Simulation summary

formula, space group, system, theory, remark, result
HfRh, Pmma, -, r2SCAN, -, N(E) within ~0.4 eV of EF 0.752 states/eV per atom
Ti₃TaAl₂N₂, "P3m1, trigonal", -, optB88-vdW, -, N(E) within ~0.4 eV of EF 0.432 states/eV per atom
Nb2MoAl, Fm-3m, -, r2SCAN, -, N(E) within ~0.4 eV of EF 0.839 states/eV per atom
Cr₂HfTaC₂N₂, "C2/m, monoclinic", -, PBEsol, -, N(E) within ~0.4 eV of EF 0.431 states/eV per atom; degree of spin polarisation around EF 17.70 %; largest atomic spin magnetic moment 1.982 μB
VPt₂Al₄, "R3̄m, rhombohedral", +3% uniaxial deformation along [11̄00], r2SCAN, not the ground state, N(E) within ~0.4 eV of EF 0.392 states/eV per atom; strain energy 9.785 meV/atom; uniaxial stress σ (positive in tension) 6.638 GPa
Pt₉LiAg₂, "P3̄m1, trigonal", +1.6% isotropic strain within the (0001) plane, r2SCAN, -, N(E) within ~0.4 eV of EF 0.755 states/eV per atom; strain energy 7.397 meV/atom; direction-averaged in-plane stress σip (positive for tension) 4.801 GPa
ZrTaVMoS₈, "Pmm2, orthorhombic", -, r²SCAN+D3(BJ), doubtful, N(E) within ~0.4 eV of EF 0.393 states/eV per atom; largest atomic spin magnetic moment 0.991 μB
AgBi₂F₈, "C2/m, monoclinic", under 5 GPa, PBEsol, -, N(E) within ~0.4 eV of EF 0.425 states/eV per atom